First-principles data

compound & symmetry & case & functional & remark & result & lab value \\
\hline
L12 titanium trialuminide & - & (1 1 1)-oriented surface, slab thickness = 4.6 Å & PET-OMAD-S (machine-learned potential) & - & surface formation energy 1.4 J m-2 & - \\
tetragonal triuranium silicide & - & (1 0 1)-oriented surface, slab thickness = 4.8 Å & MS-B86bl & - & calculated bandgap energy 0.0 eV & bulk U3Si (I4/mcm): band gap = 0 eV (metallic, no gap) \\
RhCo$_{2}$Al$_{4}$ & R$\bar{3}$m & (10$\bar{1}$1)-oriented surface, slab thickness = 10.4 Å & HSE12 & doubtful & electron work function 3.9 eV & - \\
IrCo2Ni & P-6m2 & (11-20) surface, 3.9 Å film & HSE06 & - & net magnetic moment μ 1.6 μ_B/atom & - \\
Cs$_{2}$PdH$_{2}$ & Pnnm & (0 0 1)-oriented surface, slab thickness = 13.6 Å & HISS+SOC & - & calculated bandgap energy 2.4 eV & - \\
IrIn2 & Fm-3m & neutral In interstitial, 24-atom cell & r²SCAN-L & - & DOS within ~0.4 eV of E$_{F}$ 0.411 states/eV per atom & - \\
Y$_{2}$Pt$_{3}$CuGa$_{4}$ & C222 & substitutional Hf impurity at the Y site (HfY), substituted fraction x = 1/6 & HSE12s & doubtful: the cells may differ in a second way, such as a distortion that only some of them made, so their differences needn't come from the stated change & DOS within ~0.4 eV of E$_{F}$ 0.425 states/eV per atom & - \\
Ca$_{3}$Ag$_{2}$Ge$_{4}$ & C2/m & substitutional Sb impurity at the Ge site (SbGe) (3-fold site), substituted fraction x = 1/12 & optB88-vdW & - & DOS within ~0.4 eV of E$_{F}$ 0.357 states/eV per atom & - \\
NbIrIn & P$\bar{6}$2m & (10$\bar{1}$0)-oriented surface, slab thickness = 6.7 Å & PET-OMat-S (machine-learned potential) & - & surface formation energy 1.8 J m-2 & - \\
TaSn$_{3}$S$_{4}$Se$_{4}$ & P2/m & substitutional I impurity at the Se site (ISe) (next to 3 Sn), substituted fraction x = 1/8 & HSE12s & - & DOS within ~0.4 eV of E$_{F}$ 0.227 states/eV per atom & - \\
URhGa$_{5}$ & P4/mmm & - & mBEEF & - & DOS within ~0.4 eV of E$_{F}$ 0.886 states/eV per atom & - \\
HfIrPtNi & Pmmm & substitutional Au impurity at the Pt site (AuPt), substituted fraction x = 1/8 & optPBE-vdW & doubtful: it includes the strain energy of another functional's geometry & substitution energy 0.9 eV & - \\
cesium copper silver arsenide (Cs4CuAgAs2) & C2/m & - & HSE06 & - & calculated bandgap energy 1.7 eV & - \\
CoPt$_{3}$ & Pmmm & - & OFR2 & - & DOS within ~0.4 eV of E$_{F}$ 1.187 states/eV per atom; spin polarization near the Fermi level -21.19 %; max. atomic spin moment m$_{s}$ 2.040 Bohr magnetons & CoPt3 (L1_2 ordered, Pm-3m): ordered moment = 1.64 μB (for Co, bulk, chemically ordered, polarized neutron scattering) \\
SrPt$_{2}$ZnGe & I$\bar{4}$m2 & (1 0 0)-oriented surface, slab thickness = 6.5 Å & HSE06 & - & calculated bandgap energy 0.0 eV & - \\
HfGaAl & P4/nmm & (001) surface, 7.0 Å film & optB88-vdW & doubtful: it includes the strain energy of another functional's geometry & surface formation energy 1.6 J m-2 & - \\
Ba$_{2}$MnO$_{4}$ & I4/mmm & - & r²SCAN & not the ground state & calculated bandgap energy 0.0 eV & - \\
Pd7Au & Fm-3m & Ni substituting for Pd (next to 2 Au and 10 Pd), 1 in 28 & HSEsol & doubtful & total magnetization of the cell 12.33 Bohr magnetons & - \\
LaPtSbO$_{6}$ & P312 & (11$\bar{2}$0)-oriented surface, slab thickness = 5.3 Å & PBEsol & - & electron affinity 5.2 eV & - \\
Ca$_{2}$In$_{8}$Ga & Cmmm & substitutional Ge impurity at the In site (GeIn) (site 3 of 3), substituted fraction x = 1/24 & r²SCAN & - & DOS within ~0.4 eV of E$_{F}$ 0.421 states/eV per atom & - \\
NiCuC4N4 & - & neutral C-on-N antisite in a sheet, 20-atom cell & MS-B86bl & - & ionization potential 6.0 eV & - \\
TeAsCl & P3m1 & 2D sheet, 3-layer-thick film & r²SCAN+D3(BJ) & - & cleavage energy E$_{cl}$ 0.6 J m-2 & - \\
AlBNP & Pmc21 & Ga substituting for B, 1 in 8 & HSE06 & - & calculated largest energy gap near the Fermi level 1.737 eV; calculated HOMO-LUMO energy gap ΔE$_{HL}$ 1.737 eV & - \\
Ta$_{2}$NiAl$_{3}$ & R$\bar{3}$m & substitutional Ag impurity at the Ni site (AgNi), substituted fraction x = 1/4 & r²SCAN & - & DOS within ~0.4 eV of E$_{F}$ 0.441 states/eV per atom & - \\
AgIn$_{3}$Sb$_{2}$Te$_{2}$ & P$\bar{4}$m2 & neutral Sb-on-Ag antisite (SbAg), 32-site supercell, all Δμ = 0 relative to the elemental phases & HSE06 & doubtful: it includes the strain energy of another functional's geometry & formation energy E$_{f}$ 2.4 eV & - \\
MgLaCuZn & F$\bar{4}$3m & substitutional Ag impurity at the Mg site (AgMg), substituted fraction x = 1/8 & N12 & doubtful: it includes the strain energy of another functional's geometry & substitution energy 0.3 eV & - \\
Y$_{3}$PtAl$_{3}$Ge$_{2}$ & P$\bar{6}$2m & - & optB88-vdW & - & DOS within ~0.4 eV of E$_{F}$ 0.405 states/eV per atom & - \\
RbKAuP & Ama2 & Si substituting for P, 1 in 8 & PBEsol & - & substitution energy 1.6 eV & - \\
AuZn & P213 & neutral H interstitial, 32-atom cell, Zn-rich & HSE06 & doubtful: it includes the strain energy of another functional's geometry & formation energy E$_{f}$ 0.9 eV & - \\
In$_{2}$GaAl$_{2}$As$_{5}$ & I$\bar{4}$m2 & substitutional Zn impurity at the Al site (ZnAl), substituted fraction x = 1/6 & PBEsol & doubtful: it relaxed to a cell whose proportions differ from the given one's by over 8% & substitution energy 1.1 eV & - \\
Zr2ZnN & R-3m & (11-20) surface, 8.1 Å film & HSE06 & - & DOS within ~0.2 eV of E$_{F}$ 0.433 states/eV per atom & - \\
SrCaSiO4 & P21/m & Al substituting for Si, 1 in 4 & r²SCAN & - & calculated largest energy gap near the Fermi level 4.607 eV; calculated HOMO-LUMO energy gap ΔE$_{HL}$ 0.604 eV & - \\